First-principles data

| Compound | Case | Theory | Remark | Result |
|---|---|---|---|---|
| a-Ga-Zn-O (cation ratio Ga:Zn = 5:1) | O atom (bonded to 3 Ga at 1.84 to 1.94 Å), no defects, quench #6 | r2SCAN | such values missed their lab check; a learned potential made the glass | ¹⁷O NMR quadrupolar coupling parameter C_Q 5.91 MHz; electric field gradient asymmetry parameter 0.65 |
| amorphous In-Ga-Zn-O (In:Ga:Zn = 5:1:6) | O atom (bonded to 2 In and 2 Zn; 3.40 Å from the defect) at an O vacancy holding one H (charge +1; as H on metal; the missing O was bonded to 2 In and 2 Zn; nearest metals In at 1.8 Å, In at 2.1 Å, Zn at 2.4 Å, Zn at 2.7 Å and Zn at 2.9 Å) | r2SCAN | such values missed their lab check; a learned potential made the glass; includes a lasting rearrangement of the glass | ¹⁷O NMR quadrupolar coupling parameter C_Q 2.20 MHz; electric field gradient asymmetry parameter 0.40 |
| amorphous In-Ga-Zn-O (In:Ga:Zn = 3:1:1) | O atom (bonded to 3 In and 1 Zn; 2.66 Å from the defect) at an O vacancy holding one H (charge +1; as H on metal; the missing O was bonded to 3 In and 1 Zn; nearest metals In at 2.1 Å, In at 2.2 Å, Zn at 2.6 Å, In at 2.7 Å and Zn at 2.9 Å) | LAK on r2SCAN geometries | such values missed their lab check; a learned potential made the glass | ¹⁷O NMR quadrupolar coupling parameter C_Q -1.02 MHz |
| amorphous InGaZnO4 (cooled at 270 K/ps) | O atom (bonded to 2 Ga and 1 Zn; 3.80 Å from the defect) at interstitial H (charge +1; as a hydroxyl; nearest metals Zn at 2.3 Å, Zn at 2.5 Å, Ga at 2.7 Å, Ga at 3.0 Å and In at 3.0 Å) | LAK on r2SCAN geometries | such values missed their lab check; a learned potential made the glass | ¹⁷O NMR quadrupolar coupling parameter C_Q 5.49 MHz |
| a-In-Zn-O (cation ratio In:Zn = 1:3) | O atom (bonded to 1 In and 3 Zn at 1.90 to 2.44 Å), no defects, quench #7 | r2SCAN | such values missed their lab check; a learned potential made the glass | ¹⁷O NMR quadrupolar coupling parameter C_Q 3.30 MHz; electric field gradient asymmetry parameter 0.15 |
| a-In-Ga-O (cation ratio In:Ga = 3:1) | O atom (bonded to 3 In and 1 Ga at 1.87 to 2.38 Å), no defects, quench #8 | r2SCAN | such values missed their lab check; a learned potential made the glass | ¹⁷O NMR quadrupolar coupling parameter C_Q 4.35 MHz; electric field gradient asymmetry parameter 0.22 |
| a-In-Zn-O (cation ratio In:Zn = 1:2) | O atom (bonded to 2 In and 2 Zn; 4.00 Å from the defect) at interstitial H (charge -1; as H on metal; nearest metals Zn at 1.6 Å, In at 1.9 Å, Zn at 2.1 Å, Zn at 2.6 Å and Zn at 3.2 Å) | HSE06 on r2SCAN geometries | such values missed their lab check; a learned potential made the glass; usually not the lowest form at this charge | ¹⁷O NMR quadrupolar coupling parameter C_Q 2.05 MHz |
| amorphous In2O3 | O atom (bonded to 4 In; 2.80 Å from the defect) at an O vacancy with one H 2.1 Å away (charge -1; as H on metal; the missing O was bonded to 3 In; the metals nearest to the vacant site are In at 1.6 Å, In at 1.8 Å, In at 2.1 Å, In at 3.6 Å and In at 3.8 Å) | HSE06 on r2SCAN geometries | such values missed their lab check; a learned potential made the glass; it may ionize in a larger cell; metals trap two of the electrons, and in HSE06 such forms are almost never as stable as charge +1 | ¹⁷O NMR quadrupolar coupling parameter C_Q 2.41 MHz |
| amorphous In-Ga-Zn-O (In:Ga:Zn = 10:1:1) | O atom (bonded to 3 In; 3.98 Å from the defect) at interstitial H (charge +1; as a hydroxyl; nearest metals In at 2.6 Å, Ga at 2.7 Å, In at 2.7 Å, In at 3.3 Å and In at 3.4 Å) | HSE06 on r2SCAN geometries | such values missed their lab check; a learned potential made the glass; includes a lasting rearrangement of the glass | ¹⁷O NMR quadrupolar coupling parameter C_Q 4.80 MHz |
| a-In-Ga-O (cation ratio In:Ga = 2:1) | O atom (of a hydroxyl; neighbours In at 2.17 Å (which has 6 O), In at 2.20 Å (6 O), In at 2.27 Å (6 O); H at 0.974 Å; 0.97 Å from the defect) at an O vacancy holding two H (charge +2; as one H on metal and a hydroxyl; the missing O was bonded to 1 In and 2 Ga; nearest metals Ga at 2.0 Å, Ga at 2.1 Å, In at 2.4 Å, In at 3.0 Å and Ga at 3.7 Å) | HSE06 on r2SCAN geometries | such values missed their lab check; a learned potential made the glass | ¹⁷O NMR quadrupolar coupling parameter C_Q -5.45 MHz; electric field gradient asymmetry parameter 0.41 |
| a-In-Zn-O (cation ratio In:Zn = 1:5) | O atom (bonded to 4 Zn; 3.76 Å from the defect) at interstitial H (charge +1; as a hydroxyl; nearest metals Zn at 2.3 Å, Zn at 2.4 Å, Zn at 2.6 Å, Zn at 2.7 Å and Zn at 2.8 Å) | LAK on r2SCAN geometries | such values missed their lab check; a learned potential made the glass; includes a lasting rearrangement of the glass | ¹⁷O NMR quadrupolar coupling parameter C_Q -2.01 MHz |
| a-In-Ga-O (cation ratio In:Ga = 1:5) | O atom (bonded to 3 Ga; 3.37 Å from the defect) at interstitial H (charge +1; as a hydroxyl; nearest metals Ga at 2.3 Å, Ga at 2.5 Å, Ga at 2.5 Å, Ga at 2.7 Å and Ga at 3.2 Å) | r2SCAN | such values missed their lab check; a learned potential made the glass | ¹⁷O NMR quadrupolar coupling parameter C_Q 5.30 MHz; electric field gradient asymmetry parameter 0.19 |
| a-In-Ga-O (cation ratio In:Ga = 1:1) | O atom (bonded to 2 In and 2 Ga; 2.86 Å from the defect) at an O vacancy (charge 0; the missing O was bonded to 3 In and 1 Ga; nearest metals In at 1.7 Å, In at 2.0 Å, In at 2.4 Å, Ga at 2.4 Å and Ga at 3.4 Å) | HSE06 on r2SCAN geometries | such values missed their lab check; a learned potential made the glass | ¹⁷O NMR quadrupolar coupling parameter C_Q -2.20 MHz |
| amorphous Ga2O3 | O atom (bonded to 3 Ga; 3.41 Å from the defect) at interstitial H (charge -1; as a hydroxyl; nearest metals Ga at 2.5 Å, Ga at 2.6 Å, Ga at 3.1 Å, Ga at 3.1 Å and Ga at 3.2 Å) | r2SCAN | such values missed their lab check; a learned potential made the glass; metals trap two of the electrons; includes a lasting rearrangement of the glass | ¹⁷O NMR quadrupolar coupling parameter C_Q 5.04 MHz; electric field gradient asymmetry parameter 0.08 |
| amorphous In-Ga-Zn oxide (In:Ga:Zn = 2:1:2) | O atom (bonded to 2 In and 1 Zn; to 3 In and 1 Zn without the defect; 3.62 Å from the defect) at an O vacancy (charge 0; the missing O was bonded to 2 In and 2 Ga; nearest metals In at 1.9 Å, Ga at 2.1 Å, Ga at 2.2 Å, In at 2.4 Å and Zn at 2.9 Å) | HSE06 on r2SCAN geometries | such values missed their lab check; a learned potential made the glass; it may ionize in a larger cell | ¹⁷O NMR quadrupolar coupling parameter C_Q 5.33 MHz |
| amorphous In-Ga-Zn oxide (In:Ga:Zn = 2:3:1) | O atom (bonded to 2 In and 1 Ga at 1.86 to 2.17 Å), defect-free, quenched sample 7 | HSE06 on r2SCAN geometries | such values missed their lab check; a learned potential made the glass | ¹⁷O NMR quadrupolar coupling parameter C_Q 4.70 MHz |
| a-Ga-Zn-O (cation ratio Ga:Zn = 1:5) | O atom (bonded to 4 Zn; 4.00 Å from the defect) at interstitial H (charge +1; as a hydroxyl; nearest metals Zn at 2.4 Å, Zn at 2.6 Å, Zn at 3.1 Å, Ga at 3.1 Å and Zn at 3.1 Å) | HSE06 on r2SCAN geometries | such values missed their lab check; a learned potential made the glass | ¹⁷O NMR quadrupolar coupling parameter C_Q 2.10 MHz |
| a-Ga-Zn-O (cation ratio Ga:Zn = 1:1) | O atom (bonded to 1 Ga and 3 Zn; 3.87 Å from the defect) at an O vacancy holding one H (charge +1; as H on metal; the missing O was bonded to 2 Ga and 1 Zn; nearest metals Ga at 1.5 Å, Ga at 2.1 Å, Zn at 2.3 Å, Ga at 3.3 Å and Ga at 3.4 Å) | HSE06 on r2SCAN geometries | such values missed their lab check; a learned potential made the glass; the sign means little, as η is near 1 | ¹⁷O NMR quadrupolar coupling parameter C_Q -2.91 MHz |
| a-In-Zn-O (cation ratio In:Zn = 2:1) | O atom (bonded to 3 In at 2.07 to 2.16 Å), no defects, quench #8 | HSE06 on r2SCAN geometries | such values missed their lab check; a learned potential made the glass | ¹⁷O NMR quadrupolar coupling parameter C_Q 4.14 MHz |
| amorphous In-Ga-Zn-O (In:Ga:Zn = 1:3:6) | O atom (bonded to 2 Ga and 1 Zn at 1.84 to 2.16 Å), no defects, quench #5 | HSE06 on r2SCAN geometries | such values missed their lab check; a learned potential made the glass; the sign means little, as η is near 1 | ¹⁷O NMR quadrupolar coupling parameter C_Q 4.63 MHz |
| a-Ga-Zn-O (cation ratio Ga:Zn = 1:2) | O atom (bonded to 1 Ga and 3 Zn; 2.91 Å from the defect) at interstitial H (charge -1; as a hydroxyl; nearest metals Zn at 2.2 Å, Zn at 2.4 Å, Zn at 2.5 Å, Zn at 2.6 Å and Zn at 2.7 Å) | LAK on r2SCAN geometries | such values missed their lab check; a learned potential made the glass; metals trap two of the electrons, and in HSE06 such forms are almost never as stable as charge +1; includes a lasting rearrangement of the glass | ¹⁷O NMR quadrupolar coupling parameter C_Q -2.49 MHz |
| amorphous In-Zn oxide (In:Zn = 5:1) | O atom (bonded to 2 In and 2 Zn; 2.82 Å from the defect) at an O vacancy (charge 0; the missing O was bonded to 3 In and 1 Zn; nearest metals In at 2.1 Å, Zn at 2.1 Å, In at 2.1 Å, In at 2.4 Å and In at 3.8 Å) | LAK on r2SCAN geometries | such values missed their lab check; a learned potential made the glass; it may ionize in a larger cell | ¹⁷O NMR quadrupolar coupling parameter C_Q 3.57 MHz |
| amorphous In-Ga-Zn oxide (In:Ga:Zn = 1:2:1) | O atom (bonded to 1 In, 1 Ga and 1 Zn; 3.97 Å from the defect) at an O vacancy holding one H (charge +1; as H on metal; the missing O was bonded to 2 In and 1 Ga; nearest metals Ga at 1.9 Å, In at 2.3 Å, In at 2.3 Å, Zn at 3.0 Å and In at 3.7 Å) | HSE06 on r2SCAN geometries | such values missed their lab check; a learned potential made the glass | ¹⁷O NMR quadrupolar coupling parameter C_Q 4.51 MHz |
| amorphous In-Ga-Zn-O (In:Ga:Zn = 1:1:4) | O atom (bonded to 2 In and 2 Zn; 3.44 Å from the defect) at an O vacancy holding one H (charge -1; as H on metal; the missing O was bonded to 1 In and 2 Zn; nearest metals Zn at 1.6 Å, Zn at 1.8 Å, In at 1.8 Å, Zn at 2.8 Å and In at 2.9 Å) | LAK on r2SCAN geometries | such values missed their lab check; a learned potential made the glass; metals trap two of the electrons, and in HSE06 such forms are almost never as stable as charge +1 | ¹⁷O NMR quadrupolar coupling parameter C_Q -3.15 MHz |
| amorphous In-Ga-Zn-O (In:Ga:Zn = 4:1:1) | O atom (bonded to 3 In and 1 Ga; 3.84 Å from the defect) at interstitial H (charge -1; as a hydroxyl; nearest metals In at 2.6 Å, In at 2.7 Å, In at 2.7 Å, In at 2.7 Å and In at 2.7 Å) | LAK on r2SCAN geometries | such values missed their lab check; a learned potential made the glass; the structure isn't a minimum in HSE06; it may ionize in a larger cell; metals trap two of the electrons, and in HSE06 such forms are almost never as stable as charge +1 | ¹⁷O NMR quadrupolar coupling parameter C_Q 3.20 MHz |
| amorphous In-Ga-Zn-O (In:Ga:Zn = 2:1:3) | O atom (bonded to 2 In and 2 Zn; 3.90 Å from the defect) at interstitial H (charge -1; as a hydroxyl; nearest metals Zn at 2.5 Å, Ga at 2.7 Å, Zn at 2.7 Å, In at 2.9 Å and In at 2.9 Å) | LAK on r2SCAN geometries | such values missed their lab check; a learned potential made the glass; it may ionize in a larger cell; metals trap two of the electrons, and in HSE06 such forms are almost never as stable as charge +1; includes a lasting rearrangement of the glass | ¹⁷O NMR quadrupolar coupling parameter C_Q -1.82 MHz |
| amorphous In-Ga-Zn oxide (In:Ga:Zn = 3:2:1) | O atom (bonded to 2 In and 1 Ga at 1.85 to 2.19 Å), defect-free, quenched sample 4 | r2SCAN | such values missed their lab check; a learned potential made the glass | ¹⁷O NMR quadrupolar coupling parameter C_Q 4.52 MHz; electric field gradient asymmetry parameter 0.33 |
| amorphous Ga-Zn oxide (Ga:Zn = 2:1) | O atom (bonded to 3 Ga; 2.82 Å from the defect) at an O vacancy holding one H (charge -1; as H on metal; the missing O was bonded to 2 Ga and 1 Zn; nearest metals Ga at 1.6 Å, Zn at 1.8 Å, Ga at 3.1 Å, Zn at 3.4 Å and Ga at 3.5 Å) | r2SCAN | such values missed their lab check; a learned potential made the glass; metals trap two of the electrons | ¹⁷O NMR quadrupolar coupling parameter C_Q 4.66 MHz; electric field gradient asymmetry parameter 0.49 |
| a-In-Ga-O (cation ratio In:Ga = 1:2) | O atom (bonded to 1 In and 2 Ga; 2.84 Å from the defect) at interstitial H (charge -1; as a hydroxyl; nearest metals Ga at 2.4 Å, Ga at 2.5 Å, Ga at 2.5 Å, In at 2.9 Å and Ga at 3.2 Å) | r2SCAN | such values missed their lab check; a learned potential made the glass; metals trap two of the electrons, and in HSE06 such forms are almost never as stable as charge +1 | ¹⁷O NMR quadrupolar coupling parameter C_Q 5.66 MHz; electric field gradient asymmetry parameter 0.46 |
| amorphous In-Ga-Zn oxide (In:Ga:Zn = 1:1:2) | O atom (bonded to 1 In and 2 Ga; 2.29 Å from the defect) at an O vacancy holding one H (charge -1; as H on metal; the missing O was bonded to 1 In, 1 Ga and 2 Zn; nearest metals In at 1.6 Å, Ga at 1.6 Å, Zn at 2.5 Å, Ga at 2.9 Å and Zn at 2.9 Å) | HSE06 on r2SCAN geometries | such values missed their lab check; a learned potential made the glass; metals trap two of the electrons, and in HSE06 such forms are almost never as stable as charge +1 | ¹⁷O NMR quadrupolar coupling parameter C_Q 5.66 MHz |
| amorphous In-Ga-Zn-O (In:Ga:Zn = 1:4:1) | O atom (bonded to 3 Ga; to 1 In and 2 Ga without the defect; 2.32 Å from the defect) at an O vacancy holding two H (charge 0; as two H on metals; the missing O was bonded to 1 In, 1 Ga and 2 Zn; nearest metals Zn at 1.9 Å, Zn at 2.0 Å, In at 2.2 Å, Ga at 2.3 Å and Ga at 3.6 Å) | r2SCAN | such values missed their lab check; a learned potential made the glass; includes a lasting rearrangement of the glass | ¹⁷O NMR quadrupolar coupling parameter C_Q 3.97 MHz; electric field gradient asymmetry parameter 0.45 |
| amorphous In-Ga-Zn-O (In:Ga:Zn = 2:1:1) | O atom (bonded to 2 In and 1 Zn; 3.44 Å from the defect) at an O vacancy with one H 3.4 Å away (charge -1; as H on metal; the missing O was bonded to 3 In and 1 Zn; the metals nearest to the vacant site are Ga at 1.6 Å, In at 1.7 Å, In at 2.4 Å, Zn at 3.0 Å and In at 3.6 Å) | LAK on r2SCAN geometries | such values missed their lab check; a learned potential made the glass; metals trap two of the electrons, and in HSE06 such forms are almost never as stable as charge +1 | ¹⁷O NMR quadrupolar coupling parameter C_Q 3.80 MHz |